{"formula": "Zr₄IrGa", "sg": "I422", "case": "(100) slab, slab thickness = 6.6 Å", "xc": "PET-OMAD-S (machine-learned potential)", "surface energy [J/m2]": 1.91}
{"formula": "La3ScZn4", "sg": "P4/mmm", "case": "(110) surface, 9.8 Å film", "xc": "HSE03", "remark": "doubtful: it includes the strain energy of another functional's geometry", "surface energy [J/m2]": 0.83}
{"formula": "Sc₂Zn₃Al", "sg": "P6₃/mmc", "case": "(101̄0) slab, slab thickness = 13.6 Å", "xc": "MACE-MPA-0 (machine-learned potential)", "surface energy [J/m2]": 1.38}
{"formula": "MgInVCl₆", "sg": "P312", "case": "(112̄0) slab, slab thickness = 6.3 Å", "xc": "PBEsol", "surface energy [J/m2]": 0.19}
{"formula": "Ca₂Pt₂Pd₂P₃", "sg": "I4̄m2", "case": "(100) slab, slab thickness = 6.1 Å", "xc": "optB88-vdW", "remark": "doubtful: it includes the strain energy of another functional's geometry", "surface energy [J/m2]": 1.38}
{"formula": "Co₂Pt₂Ni₅", "sg": "C2/m", "case": "(100) slab, slab thickness = 10.2 Å", "xc": "PET-OMat-S (machine-learned potential)", "surface energy [J/m2]": 2.44}
{"formula": "KGdS2", "sg": "R-3m", "case": "(11-20) surface, 8.1 Å film", "xc": "PBEsol+U", "remark": "doubtful: it includes the strain energy of another functional's geometry", "surface energy [J/m2]": 0.71}
{"formula": "VSn", "sg": "I4/mmm", "case": "(001) slab, slab thickness = 22.3 Å", "xc": "rSCAN", "remark": "doubtful: it includes the strain energy of another functional's geometry", "surface energy [J/m2]": 0.63}
{"formula": "Zr₂Ta₃Ge₄", "sg": "P2₁/c", "case": "(010) slab, slab thickness = 10.4 Å", "xc": "HSE06", "remark": "doubtful: it includes the strain energy of another functional's geometry", "surface energy [J/m2]": 2.29}
{"formula": "Zr₃FeCu", "sg": "C2/m", "case": "(110) slab, slab thickness = 9.1 Å", "xc": "MS-B86bl", "remark": "doubtful: it includes the strain energy of another functional's geometry", "surface energy [J/m2]": 1.92}
{"formula": "MgAg₂Cu", "sg": "Fm3̄m", "case": "(110) slab, slab thickness = 11.1 Å", "xc": "rev-vdW-DF2", "remark": "doubtful: it includes the strain energy of another functional's geometry", "surface energy [J/m2]": 1.09}
{"formula": "In₃Te", "sg": "Pnma", "case": "(001) slab, slab thickness = 16.1 Å", "xc": "HSE06", "remark": "doubtful: it includes the strain energy of another functional's geometry", "surface energy [J/m2]": 0.22}
{"formula": "Ti₂Ta₅", "sg": "I4/mmm", "case": "(100) slab, slab thickness = 8.2 Å", "xc": "PBEsol", "surface energy [J/m2]": 2.43}
{"formula": "In₃AsS₂", "sg": "Immm", "case": "(010) slab, slab thickness = 11.1 Å", "xc": "HSE06", "remark": "doubtful: it includes the strain energy of another functional's geometry", "surface energy [J/m2]": 0.21}
{"formula": "cobalt", "sg": "P6/mmm", "case": "(0001) slab, slab thickness = 11.2 Å", "xc": "optPBE-vdW", "surface energy [J/m2]": 2.79, "experiment": "Co (phase not stated): mean surface energy = 2.282 J/m² (high temperature, printed temperature unit doubtful)"}
{"formula": "Sc3PTe", "sg": "P21/m", "case": "(010) surface, 3.9 Å film", "xc": "PBEsol", "surface energy [J/m2]": 1.18}
{"formula": "PtAu₅", "sg": "Cmmm", "case": "(010) slab, slab thickness = 17.9 Å", "xc": "HSE03", "remark": "doubtful: it includes the strain energy of another functional's geometry", "surface energy [J/m2]": 1.00}
{"formula": "CaYPt₂", "sg": "Amm2", "case": "(110) slab, slab thickness = 10.0 Å", "xc": "HSE06", "remark": "doubtful: it includes the strain energy of another functional's geometry", "surface energy [J/m2]": 0.91}
{"formula": "Mg2NiSi", "sg": "P63/mmc", "case": "(10-10) surface, 3.5 Å film", "xc": "HSE06", "remark": "doubtful: it includes the strain energy of another functional's geometry", "surface energy [J/m2]": 1.18}
{"formula": "Sc₆NiZn₅", "sg": "Cmmm", "case": "(010) slab, slab thickness = 20.8 Å", "xc": "LDA", "remark": "doubtful: it includes the strain energy of another functional's geometry", "surface energy [J/m2]": 1.75}
{"formula": "YZn₂Ge₂", "sg": "Cmcm", "case": "(001) slab, slab thickness = 4.0 Å", "xc": "HISS", "remark": "doubtful: it includes the strain energy of another functional's geometry", "surface energy [J/m2]": 0.87}
{"formula": "SrSbS₂I", "sg": "P2₁/m", "case": "(110) slab, slab thickness = 8.4 Å", "xc": "PBEsol", "remark": "doubtful: the cells may differ in a second way, such as a distortion that only some of them made, so their differences needn't come from the stated change", "surface energy [J/m2]": 0.17}
{"formula": "hexagonal Laves phase Be₂Re", "case": "(101̄0) slab, slab thickness = 11.3 Å", "xc": "PBEsol+SOC", "remark": "doubtful: it includes the strain energy of another functional's geometry", "surface energy [J/m2]": 3.95}
{"formula": "HgZn₄Te₅", "sg": "Imm2", "case": "(100) slab, slab thickness = 8.7 Å", "xc": "Stillinger-Weber (force field)", "surface energy [J/m2]": 0.65}